crystal  symmetry  case  theory  E_vac − E_CBM [eV]
diphosphorus trisulfide  P-1  sheet, 1 layer  LDA  3.73